When monoclinic AlNaO8Ti3 [Cm] is calculated with r2SCAN, the volume per atom is 10.7 Å³ per atom.
We ran r2SCAN on a (0001)-oriented surface of hexagonal KPbPd2 [P6_3/mmc] and found that its surface formation energy is 0.37 J/m².
When trigonal GeInTe3 [P-31m] (temperature: 900, carriers: electrons, doping: 19) is calculated with strained cells' stresses (r2SCAN+rVV10), the longitudinal modulus used as AMSET input is 47 GPa.
We ran r2SCAN on orthorhombic BCdGaO4 [Ccc2] and found that its volume per atom is 13.0 Å³ per atom.
We ran r2SCAN on trigonal sodium hexahydroxogermanate(IV) [P-3] and found that its calculated E_gap is 4.88 eV.
When monoclinic nitrosyl fluoride [P2_1/m] is calculated with HSE06, the calculated Eg (direct) is 4.75 eV.
We ran Boltzmann equation in r2SCAN on rhombohedral GaInMgO4 [R3m] and found that its off-diagonal share of the lattice thermal conductivity at 300 K from r2SCAN Boltzmann transport is 1.40 %, its ratio of maximum to minimum directional lattice thermal conductivity at 300 K from the Boltzmann transport equation with the r2SCAN functional is 1.44, its lattice thermal conductivity along the least conductive direction at 300 K (BTE, r2SCAN) is 15.95 W m-1 K-1, its mean relative phonon linewidth at 300 K (BTE, r2SCAN) is 1.36 %, its orientation-averaged phonon thermal conductivity at 300 K from r²SCAN Boltzmann transport calculations is 20.61 W m-1 K-1 and its isotropically averaged lattice contribution to the thermal conductivity for a crystallite size of 20 nm at 300 K (DFT, r2SCAN) is 6.08 W m-1 K-1.
When the (01-15) surface of Sc4GeTe3 [R-3m] is calculated with r2SCAN+rVV10, the surface formation energy is 0.83 J/m².